Computed values

crystal; functional; remark; log₁₀ of the free-hole density nh in cm⁻³; acceptor ionisation energy [eV]; log10 dopant solubility [cm^-3]; supersaturation Δμ [eV]
4H polytype of SiC containing 10^20.7 Al dopant atoms/cm³ after growth at 1750 °C in a 10^0 bar hydrogen ambient with anion share 0.8; r2SCAN; hydrogen from H2 or its compound with the anion, whichever gives it the lower chemical potential; 20.70; 0.160; 20.20; 0.444